At the HSE level, Al on Hf's site next to S on O's site in monoclinic HfO2 (space group P21/c) (charge 0, spin 1/2, on the O site with 3 Hf at a mean 2.08 Å, about C1 symmetry, nucleus: O with 3 Hf at 2.09 to 2.12 Å, 3.04 Å from the atom with the most spin) (remark: this charge is never the stable one) shows a ¹⁷O A-tensor eigenvalue of smallest magnitude of -1.59 MHz, an intermediate-magnitude principal value of the ¹⁷O hyperfine tensor of -1.63 MHz, a ¹⁷O principal hyperfine coupling constant (largest in magnitude) of -11.3 MHz and a core correction A_1c to the ¹⁷O Fermi-contact hyperfine coupling of 2.46 MHz.